Q: What does HSE06 + Boltzmann transport with a constant mean free path give for FeAl6 (space group Cmcm) (r2SCAN structure, axes b < a < c) (remark: not checked against measurements)?
A: The transverse orbital magnetoresistance Δρ/ρ (averaged over three axes, with field times mean free path at 100 T nm) is 2.9 %, the transverse orbital magnetoresistance Δρ/ρ (averaged over three axes, with field times mean free path at 1000 T nm) is 77 %, the longitudinal orbital magnetoresistance Δρ/ρ (averaged over three axes, with field times mean free path at 100 T nm) is 1.6 % and the longitudinal orbital magnetoresistance Δρ/ρ (averaged over three axes, with field times mean free path at 1000 T nm) is 20 %.

Q: What does HSE06 + Boltzmann transport with a constant mean free path give for YReB4 (space group Pbam) (r2SCAN structure, axes c < a < b) (remark: not checked against measurements)?
A: The transverse orbital magnetoresistance Δρ/ρ (averaged over three axes, with field times mean free path at 100 T nm) is 2.2 %, the transverse orbital magnetoresistance Δρ/ρ (averaged over three axes, with field times mean free path at 1000 T nm) is 55 %, the longitudinal orbital magnetoresistance Δρ/ρ (averaged over three axes, with field times mean free path at 100 T nm) is 0.65 % and the longitudinal orbital magnetoresistance Δρ/ρ (averaged over three axes, with field times mean free path at 1000 T nm) is 11 %.

Task: estimate the r2SCAN+SOC + Boltzmann transport with a constant mean free path result for cubic CuAu3 (space group Pm-3m) (r2SCAN structure) (remark: not checked against measurements).
Answer: transverse orbital magnetoresistance Δρ/ρ (averaged over three axes, with field times mean free path at 100 T nm) 2.9 %, transverse orbital magnetoresistance Δρ/ρ (averaged over three axes, with field times mean free path at 1000 T nm) 54 %, longitudinal orbital magnetoresistance Δρ/ρ (averaged over three axes, with field times mean free path at 100 T nm) 0.60 % and longitudinal orbital magnetoresistance Δρ/ρ (averaged over three axes, with field times mean free path at 1000 T nm) 12 %

Task: estimate the r2SCAN + Boltzmann transport with a constant mean free path result for BaPtSn3 (space group I4mm) (r2SCAN structure) (remark: not checked against measurements).
Answer: transverse orbital magnetoresistance Δρ/ρ (averaged over three axes, with field times mean free path at 100 T nm) 2.0 %, transverse orbital magnetoresistance Δρ/ρ (averaged over three axes, with field times mean free path at 1000 T nm) 50 %, longitudinal orbital magnetoresistance Δρ/ρ (averaged over three axes, with field times mean free path at 100 T nm) 1.0 % and longitudinal orbital magnetoresistance Δρ/ρ (averaged over three axes, with field times mean free path at 1000 T nm) 17 %

Task: estimate the HSE06 + Boltzmann transport with a constant mean free path result for hexagonal Pt3Tl2 (space group P6_3/mmc) (r2SCAN structure) (remark: not checked against measurements).
Answer: transverse orbital magnetoresistance Δρ/ρ (averaged over three axes, with field times mean free path at 100 T nm) 2.5 %, transverse orbital magnetoresistance Δρ/ρ (averaged over three axes, with field times mean free path at 1000 T nm) 94 %, longitudinal orbital magnetoresistance Δρ/ρ (averaged over three axes, with field times mean free path at 100 T nm) 0.49 % and longitudinal orbital magnetoresistance Δρ/ρ (averaged over three axes, with field times mean free path at 1000 T nm) 8.5 %

Task: estimate the LAK + Boltzmann transport with a constant mean free path result for rhombohedral BaPb3 (space group R-3m) (r2SCAN structure) (remark: not checked against measurements).
Answer: transverse orbital magnetoresistance Δρ/ρ (averaged over three axes, with field times mean free path at 100 T nm) 7.1 %, transverse orbital magnetoresistance Δρ/ρ (averaged over three axes, with field times mean free path at 1000 T nm) 130 %, longitudinal orbital magnetoresistance Δρ/ρ (averaged over three axes, with field times mean free path at 100 T nm) 3.8 % and longitudinal orbital magnetoresistance Δρ/ρ (averaged over three axes, with field times mean free path at 1000 T nm) 46 %

Q: What does HSE06 + Boltzmann transport with a constant mean free path give for fluorite-type NbH2 (r2SCAN structure) (remark: not checked against measurements)?
A: The transverse orbital magnetoresistance Δρ/ρ (averaged over three axes, with field times mean free path at 100 T nm) is 0.46 %, the transverse orbital magnetoresistance Δρ/ρ (averaged over three axes, with field times mean free path at 1000 T nm) is 14 %, the longitudinal orbital magnetoresistance Δρ/ρ (averaged over three axes, with field times mean free path at 100 T nm) is 0.11 % and the longitudinal orbital magnetoresistance Δρ/ρ (averaged over three axes, with field times mean free path at 1000 T nm) is 3.5 %.

Task: estimate the PBEsol + Boltzmann transport with a constant mean free path result for CaMo6S8 (space group R-3) (r2SCAN structure) (remark: not checked against measurements).
Answer: transverse orbital magnetoresistance Δρ/ρ (averaged over three axes, with field times mean free path at 100 T nm) 1.4 %, transverse orbital magnetoresistance Δρ/ρ (averaged over three axes, with field times mean free path at 1000 T nm) 44 %, longitudinal orbital magnetoresistance Δρ/ρ (averaged over three axes, with field times mean free path at 100 T nm) 0.81 % and longitudinal orbital magnetoresistance Δρ/ρ (averaged over three axes, with field times mean free path at 1000 T nm) 24 %

Task: estimate the r2SCAN + Boltzmann transport with a constant mean free path result for cubic LiRhIn2 (space group Fm-3m) (r2SCAN structure) (remark: not checked against measurements).
Answer: transverse orbital magnetoresistance Δρ/ρ (averaged over three axes, with field times mean free path at 100 T nm) 0.49 %, transverse orbital magnetoresistance Δρ/ρ (averaged over three axes, with field times mean free path at 1000 T nm) 16 %, longitudinal orbital magnetoresistance Δρ/ρ (averaged over three axes, with field times mean free path at 100 T nm) 0.27 % and longitudinal orbital magnetoresistance Δρ/ρ (averaged over three axes, with field times mean free path at 1000 T nm) 10 %

Q: What does r2SCAN+SOC + Boltzmann transport with a constant mean free path give for Chevrel-phase YMo6S8 (space group R-3) (r2SCAN structure) (remark: not checked against measurements)?
A: The transverse orbital magnetoresistance Δρ/ρ (averaged over three axes, with field times mean free path at 100 T nm) is 1.0 %, the transverse orbital magnetoresistance Δρ/ρ (averaged over three axes, with field times mean free path at 1000 T nm) is 28 %, the longitudinal orbital magnetoresistance Δρ/ρ (averaged over three axes, with field times mean free path at 100 T nm) is 0.41 % and the longitudinal orbital magnetoresistance Δρ/ρ (averaged over three axes, with field times mean free path at 1000 T nm) is 15 %.

Q: What does PBEsol + Boltzmann transport with a constant mean free path give for monoclinic Ba3Ge2N2 (space group P2_1/m) (r2SCAN structure, axes b < a < c) (remark: not checked against measurements; without dispersion, so weakly bound layers or chains may lie too far apart)?
A: The transverse orbital magnetoresistance Δρ/ρ (averaged over three axes, with field times mean free path at 100 T nm) is 1.2 %, the transverse orbital magnetoresistance Δρ/ρ (averaged over three axes, with field times mean free path at 1000 T nm) is 65 %, the longitudinal orbital magnetoresistance Δρ/ρ (averaged over three axes, with field times mean free path at 100 T nm) is 1.2 % and the longitudinal orbital magnetoresistance Δρ/ρ (averaged over three axes, with field times mean free path at 1000 T nm) is 46 %.

Q: What does r2SCAN + Boltzmann transport with a constant mean free path give for B2 TiOs (space group Pm-3m) (r2SCAN structure) (remark: not checked against measurements)?
A: The transverse orbital magnetoresistance Δρ/ρ (averaged over three axes, with field times mean free path at 100 T nm) is 0.76 %, the transverse orbital magnetoresistance Δρ/ρ (averaged over three axes, with field times mean free path at 1000 T nm) is 43 %, the longitudinal orbital magnetoresistance Δρ/ρ (averaged over three axes, with field times mean free path at 100 T nm) is 0.086 % and the longitudinal orbital magnetoresistance Δρ/ρ (averaged over three axes, with field times mean free path at 1000 T nm) is 1.4 %.

Task: estimate the r2SCAN + Boltzmann transport with a constant mean free path result for hexagonal BaAu5 (space group P6/mmm) (r2SCAN structure) (remark: not checked against measurements).
Answer: transverse orbital magnetoresistance Δρ/ρ (averaged over three axes, with field times mean free path at 100 T nm) 3.3 %, transverse orbital magnetoresistance Δρ/ρ (averaged over three axes, with field times mean free path at 1000 T nm) 67 %, longitudinal orbital magnetoresistance Δρ/ρ (averaged over three axes, with field times mean free path at 100 T nm) 1.7 % and longitudinal orbital magnetoresistance Δρ/ρ (averaged over three axes, with field times mean free path at 1000 T nm) 27 %

Q: What does PBEsol + Boltzmann transport with a constant mean free path give for La3Ni4Si4 (space group Immm) (r2SCAN structure, axes a < b < c) (remark: not checked against measurements)?
A: The transverse orbital magnetoresistance Δρ/ρ (averaged over three axes, with field times mean free path at 100 T nm) is 2.8 %, the transverse orbital magnetoresistance Δρ/ρ (averaged over three axes, with field times mean free path at 1000 T nm) is 64 %, the longitudinal orbital magnetoresistance Δρ/ρ (averaged over three axes, with field times mean free path at 100 T nm) is 1.0 % and the longitudinal orbital magnetoresistance Δρ/ρ (averaged over three axes, with field times mean free path at 1000 T nm) is 16 %.

Q: What does HSE06 + Boltzmann transport with a constant mean free path give for tetragonal MoBe12 (space group I4/mmm) (r2SCAN structure) (remark: not checked against measurements)?
A: The transverse orbital magnetoresistance Δρ/ρ (averaged over three axes, with field times mean free path at 100 T nm) is 3.1 %, the transverse orbital magnetoresistance Δρ/ρ (averaged over three axes, with field times mean free path at 1000 T nm) is 71 %, the longitudinal orbital magnetoresistance Δρ/ρ (averaged over three axes, with field times mean free path at 100 T nm) is 1.2 % and the longitudinal orbital magnetoresistance Δρ/ρ (averaged over three axes, with field times mean free path at 1000 T nm) is 16 %.

Task: estimate the LAK + Boltzmann transport with a constant mean free path result for D022-TiGa3 (space group I4/mmm) (r2SCAN structure) (remark: not checked against measurements).
Answer: transverse orbital magnetoresistance Δρ/ρ (averaged over three axes, with field times mean free path at 100 T nm) 0.51 %, transverse orbital magnetoresistance Δρ/ρ (averaged over three axes, with field times mean free path at 1000 T nm) 22 %, longitudinal orbital magnetoresistance Δρ/ρ (averaged over three axes, with field times mean free path at 100 T nm) 0.22 % and longitudinal orbital magnetoresistance Δρ/ρ (averaged over three axes, with field times mean free path at 1000 T nm) 8.9 %